Computed values

[PBEsol on HSE06 geometries] beta-trisilicon tetranitride in P63/m, native N interstitial, charge 0, spin 1/2, about Cs symmetry, nucleus: Si with 4 N at 1.72 to 1.74 Å, 4.25 Å from the atom with the most spin, mean of 2 alike (remark: the isotropic part lacks core polarization): isotropic hyperfine interaction with the ²⁹Si nucleus = -7.82 MHz, anisotropic ²⁹Si hyperfine constant b (A∥ = a + 2b) = -0.82 MHz
[HSE06] low quartz (silicon(IV) oxide), vacancy–Hf complex (V_{O}–Hf_{Si}), charge +1, spin 1/2, about C1 symmetry, nucleus: Si with 3 O at 1.58 to 1.59 Å, with the most spin (remark: this charge is never the stable one; the isotropic part lacks core polarization): isotropic hyperfine interaction with the ²⁹Si nucleus = -345 MHz, anisotropic ²⁹Si hyperfine constant b (A∥ = a + 2b) = -30.3 MHz